bilayer of GaSe-type Ga2SSe (Se-Ga-Ga-S from the bottom) on SnS2 in AbC BaaB stacking, sites labeled bottom to top, uppercase for anions and lowercase for cations, strained to the same lattice parameter | DFT (LDA) (remark: not checked against measurements) | energy relative to AbC AccA stacking: 12.61 meV per unit cell | perpendicular distance between facing atomic planes of neighbouring layers: 3.000 angstrom | electrostatic potential step Δφ across the slab (vacuum above minus below): -171.8 mV | interlayer shear mode of rigid layers: 16.2 cm⁻¹ | interlayer breathing mode frequency in the rigid-layer approximation: 28.9 cm⁻¹
a bilayer of GaSe-type GaInS2 (S-In-Ga-S from the bottom) on SnS2 in AbC BaaB stacking, sites lettered from the bottom, anions in capitals, strained to a common lattice | rev-vdW-DF2 (remark: not checked against measurements) | energy relative to AbC AccA stacking: 7.33 meV per unit cell | perpendicular distance between facing atomic planes of neighbouring layers: 3.004 angstrom | electrostatic potential step Δφ across the slab (vacuum above minus below): 364.8 mV | interlayer shear mode of rigid layers: 16.0 cm⁻¹ | interlayer breathing mode frequency in the rigid-layer approximation: 29.6 cm⁻¹